{"formula": "gaseous ZrC8H24N4 in the saturated vapor over solid Zr2(NMe2)8", "case": "molecular solid, space group: C2/c, formula units per primitive cell: 2, packing: hypothetical, from the Hf analog", "xc": "r2SCAN-D4//rev-vdW-DF2", "remark": "the same calculation in rev-vdW-DF2 missed its lab check on differences between like compounds; melting and decomposition are ignored; this method overstates metal-organics' vapor pressures, on average over tenfold; a very soft mode may overstate the entropy and pressure", "mole fraction in the saturated vapor at a total pressure of 1 Torr": 1}
{"formula": "gaseous MoO2Cl2(NMe3)", "case": "name: dichlorodioxo(trimethylamine)molybdenum", "xc": "binary-encounter-Bethe (BEB) theory on Hartree-Fock orbitals with an ωB97M-V threshold", "remark": "not checked against measurements; Hartree-Fock's electronic state may differ from DFT's", "12 eV total electron ionisation (EI) cross-section [Å²]": 0.184, "15 eV total electron ionisation (EI) cross-section [Å²]": 1.56, "20 eV total electron ionisation (EI) cross-section [Å²]": 5.98, "30 eV total electron ionisation (EI) cross-section [Å²]": 13.1, "50 eV total electron ionisation (EI) cross-section [Å²]": 19.6, "70 eV total electron ionisation (EI) cross-section [Å²]": 21.4}
{"formula": "ferroelectric lithium metaniobate", "sg": "R3c", "case": "Cr(Li)", "xc": "r²SCAN", "net atomic charge of Cr from Bader analysis, defect charge state +5 [e]": 2.29, "net atomic charge of Cr from Bader analysis, defect charge state +4 [e]": 2.21, "net atomic charge of Cr from Bader analysis, defect charge state +3 [e]": 2.09, "net atomic charge of Cr from Bader analysis, defect charge state +2 [e]": 1.88}
{"formula": "h-BN-like Al0.67Sc0.33N with 8.33% La substitution on the cation sublattice, layers constrained to be planar", "case": "lattice-matched in plane to wurtzite (0001), biaxially strained by -2%, one SQS supercell (Al28Sc16La4N48)", "xc": "HSE06 on r2SCAN+rVV10 geometries", "remark": "this method missed its lab check", "calculated band gap (counting any defect levels) [eV]": 2.09}
{"formula": "gaseous SiH3(OMe)", "case": "name: methoxysilane", "xc": "ωB97M-V without VV10//ωB97X-D3(BJ)", "remark": "not checked against measurements", "average static electronic dipole polarizability [Å³]": 6.71}
{"formula": "amorphous AlOF", "case": "ligand transfer F* + BCl3 → Cl* + BFCl2, which hands Cl to a top Al atom (originally bonded to 4 F and 2 O), 1.39 nm² cell", "xc": "HSE06-D3(BJ)//r2SCAN+rVV10", "remark": "r2SCAN+rVV10 missed its lab check on barriers; a lower path may exist; much of the barrier may be the way back from a partly reacted state; one site of one small amorphous model; the barrier may be largely the molecule's release from another site; the starting site has a lower form", "energy barrier from the adsorbed state [eV]": 0.50, "ETS − E_separated reactants [eV]": -0.11, "barrier for the reverse step, starting from the adsorbed products [eV]": 0.83, "overall barrier including desorption (largest rise from any state to a later one) [eV]": 0.60}
{"formula": "α-cristobalite SiO2(101) with 4.9 single silanols per nm²", "case": "band of the bend of CH bonded to two C and Hf (the 4th highest in wavenumber of 5 such; 2 modes per cell) at the reacting site before the step O-Hf(C5H5)(NMe2)2* → O-HfH(C5H5)(NMe2)* + MeN=CH2 (earlier: HfCp(NMe2)3 binds at O-H and loses NMe2 as HNMe2), 1.6 nm² cell", "xc": "GGA-PBEsol", "remark": "not checked against measurements", "surface-normal component of the infrared intensity per cell [km/mol]": 0.2}
{"formula": "(2×2)-O/Ru(0001) (0.25 ML, hcp hollow)", "case": "reacted N2O (split into N2 (on Ru) and O (on Ru)), coverage 0.99 × 10¹⁴ cm⁻²", "xc": "r2SCAN on r2SCAN+rVV10 geometries", "remark": "other products may be lower", "post-adsorption work function φ [eV]": 5.44}
{"formula": "single K atom on Se-deficient freestanding monolayer 1H-WSe2, two neighbouring Se atoms removed from the top surface", "case": "adsorbed from above, 79-atom sheet supercell", "xc": "r2SCAN+rVV10", "highest occupied level relative to vacuum on the atom side [eV]": -4.07, "energy of the lowest unoccupied state referenced to the atom-side vacuum level [eV]": -3.60}
{"formula": "isolated slab with 5 metal-atom layers built from bulk P21/c HfO2 in the (-111) orientation", "case": "p(1×2) cell, clean slab", "xc": "r2SCAN+rVV10", "remark": "not checked against measurements", "mean cation Bader charge QB in cation layer 1 from the surface, averaged over the upper and lower faces [e]": 2.62, "mean cation Bader charge QB in cation layer 2 from the surface, averaged over the upper and lower faces [e]": 2.66, "mean cation Bader charge QB in cation layer 3 from the surface, averaged over the upper and lower faces [e]": 2.65}
{"formula": "Cl-covered Si(100)-p(2×1) with all dimers doubly occupied (one Cl per dimer Si)", "case": "surface Si atom (bonded to Cl and Si, and to 2 F of the adsorbate; 0.1 Å above the adsorbate-free surface's top heavy atom) beside reacted ClF3 (split into Cl (on Si) and 3 × F (on Si)), coverage 0.85 × 10¹⁴ cm⁻²", "xc": "r2SCAN ΔSCF on r2SCAN+rVV10 geometries", "remark": "other products may be lower", "Si 2p3/2 core-electron binding energy (CEBE) from the adsorbate-free substrate's vacuum level on a scale anchored to one measured line [eV]": 108.19, "binding energy offset of the silicon 2p3/2 photoemission peak from the substrate's own peak [eV]": 3.26, "Si 2p3/2 XPS shift due to initial-state effects, measured from the substrate's own peak [eV]": 1.71, "final-state component of the Si 2p3/2 CLS (referenced to the substrate line) [eV]": 1.55}
{"formula": "H atom transfer from adsorbed CH4 to the Si-terminated (112) surface of tetragonal WSi2, leaving CH3*", "xc": "rev-vdW-DF2", "remark": "this method missed its lab check", "energy barrier for the surface reaction from the adsorbed initial state [eV]": 1.42, "ETS − E(gas-phase reactant) [eV]": 1.28}
{"formula": "gaseous MgFCl⁻", "case": "doublet, anion of: chlorofluoromagnesium", "xc": "ωB97X-D3(BJ)", "stockholder (Hirshfeld) charge on Mg [e]": 0.02, "stockholder (Hirshfeld) charge on F [e]": -0.50, "stockholder (Hirshfeld) charge on Cl [e]": -0.52, "Hirshfeld spin population on the Mg atom": 0.91, "Hirshfeld spin population on the F atom": 0.03, "Hirshfeld spin population on the Cl atom": 0.06}
{"formula": "elementary step *Rh(hfac)(CO)2 → *Rh(CO)2 + *hfac over Rh(111)", "case": "hfac: hexafluoroacetylacetonate", "xc": "harmonic transition-state theory on RPBE//rev-vdW-DF2", "decadic logarithm of the forward rate coefficient in s⁻¹ at 200 °C": 3.8, "decadic logarithm of the forward rate coefficient in s⁻¹ at 300 °C": 5.4, "decadic logarithm of the forward rate coefficient in s⁻¹ at 400 °C": 6.5, "300 °C reverse rate constant per site at unit coverages, log10(k/s⁻¹)": 6.3, "log10 of the reaction probability per gas-surface collision at 300 °C": -10.5}
{"formula": "layered hexagonal AlN, held flat, with Si substituted on 12.5% of cation sites and 4.17% of cation sites left vacant for charge compensation", "case": "stress-free, Al40Si6N48 SQS supercell, one configuration", "xc": "LDA", "remark": "not checked against measurements", "unit-cell dimension a [angstrom]": 3.251, "c-axis lattice constant [angstrom]": 4.098}
{"formula": "F_i defect in amorphous In-Ga-Zn oxide, cation ratio In:Ga:Zn = 1:1:2", "case": "fluoride site at q = -1, bond lengths F–Zn 2.19 Å, F–In 2.24 and 2.24 Å, Fermi level at the CBM, relative to ½F2", "xc": "HSE", "remark": "a learned potential made the glass; not checked against measurements; one site in one model", "E_form, charge state -1 [eV]": -3.14}